First-principles data

SrPa2Pt3P3 in P-6m2 by r2SCAN meta-GGA -> spin polarisation of the current, negative for the minority spin 0.0 %, lowest plasma frequency of any direction 1.32 eV, highest plasma frequency of any direction 1.34 eV, resistivity times mean free path 41.9 10⁻¹⁶ Ω m², resistivity times mean free path, along the best axis 40.4 10⁻¹⁶ Ω m², resistivity times mean free path, along the worst axis 42.6 10⁻¹⁶ Ω m²
CaPtAl in Pnma by r2SCAN meta-GGA -> spin polarisation of the current, negative for the minority spin 0.0 %, lowest plasma frequency of any direction 2.98 eV, highest plasma frequency of any direction 5.23 eV, resistivity times mean free path 16.5 10⁻¹⁶ Ω m², resistivity times mean free path, along the best axis 10.1 10⁻¹⁶ Ω m², resistivity times mean free path, along the worst axis 35.3 10⁻¹⁶ Ω m²
ZrGeSb in P4/nmm by r2SCAN meta-GGA -> spin polarisation of the current, negative for the minority spin 0.0 %, lowest plasma frequency of any direction 2.34 eV, highest plasma frequency of any direction 5.13 eV, resistivity times mean free path 18.8 10⁻¹⁶ Ω m², resistivity times mean free path, along the best axis 14.0 10⁻¹⁶ Ω m², resistivity times mean free path, along the worst axis 61.7 10⁻¹⁶ Ω m²
KCu4Se3 in P4/mmm by r2SCAN meta-GGA -> spin polarisation of the current, negative for the minority spin 0.0 %
HfNiSi in Pnma by r2SCAN meta-GGA -> spin polarisation of the current, negative for the minority spin 0.0 %, lowest plasma frequency of any direction 1.02 eV, highest plasma frequency of any direction 1.22 eV, resistivity times mean free path 116.3 10⁻¹⁶ Ω m², resistivity times mean free path, along the best axis 96.0 10⁻¹⁶ Ω m², resistivity times mean free path, along the worst axis 140.3 10⁻¹⁶ Ω m²
Y3RuAs2 in P-3m1 by r2SCAN meta-GGA -> spin polarisation of the current, negative for the minority spin 0.0 %, lowest plasma frequency of any direction 1.46 eV, highest plasma frequency of any direction 2.12 eV, resistivity times mean free path 50.0 10⁻¹⁶ Ω m², resistivity times mean free path, along the best axis 40.1 10⁻¹⁶ Ω m², resistivity times mean free path, along the worst axis 97.9 10⁻¹⁶ Ω m²
RbTi2NbBi4 in C2/m by r2SCAN meta-GGA -> spin polarisation of the current, negative for the minority spin 0.0 %, lowest plasma frequency of any direction 0.33 eV, highest plasma frequency of any direction 2.86 eV, resistivity times mean free path 41.2 10⁻¹⁶ Ω m², resistivity times mean free path, along the best axis 24.5 10⁻¹⁶ Ω m², root-mean-square Fermi velocity 3.57 10⁵ m/s
Ra2Pt2I in P6_3/mmc by r²SCAN+rVV10 -> spin polarisation of the current, negative for the minority spin 14 %, root-mean-square Fermi velocity 3.36 10⁵ m/s, lowest plasma frequency of any direction 0.48 eV, resistivity times mean free path 35.7 10⁻¹⁶ Ω m², resistivity times mean free path, along the best axis 24.0 10⁻¹⁶ Ω m², highest plasma frequency of any direction 2.92 eV